Calculations on NbPtAg3Pd (Pm) (Amm2 order) with LDA (remark: doubtful: it includes the strain energy of another functional's geometry) yield an energy difference ΔE with respect to the Pm ordered configuration of -5.025 meV per atom.
Calculations on Co3RuNi4Si4 (P-1) with HSE06 (remark: doubtful: it includes the strain energy of another functional's geometry) yield an energy difference ΔE with respect to the Pm ordered configuration of 195.9 meV per atom.
Calculations on RhNiSi3Ge (P2/m) with optPBE-vdW (remark: doubtful: it includes the strain energy of another functional's geometry) yield an energy difference ΔE with respect to the Pm ordered configuration of 15.50 meV per atom.
With optB88-vdW, we obtain for triclinic Mo3VB4 (P-1, #2) (remark: doubtful: it includes the strain energy of another functional's geometry) an energy difference ΔE with respect to the Pm ordered configuration of 5.493 meV per atom.
Calculations on rhombohedral Pb3GeSe4 (R-3m, #166) with LDA (remark: doubtful: it includes the strain energy of another functional's geometry) yield an energy difference ΔE with respect to the Pm ordered configuration of -4.198 meV per atom.
With r2SCAN+rVV10, we obtain for triclinic Fe2La2SiGe3 (P1, #1) (remark: doubtful: it includes the strain energy of another functional's geometry) an energy difference ΔE with respect to the Pm ordered configuration of 32.95 meV per atom.
Calculations on triclinic Pt2La3CaSi2 (P-1, #2) with HSE06 (remark: doubtful: it includes the strain energy of another functional's geometry) yield an energy difference ΔE with respect to the Pm ordered configuration of -0.575 meV per atom.
Calculations on monoclinic Fe2S3N (C2/m, #12) (ordered, space group C2/m, 0% unlike pairs) with PET-OMat-S (machine-learned potential) yield an energy difference ΔE with respect to the Pm ordered configuration of 29.85 meV per atom.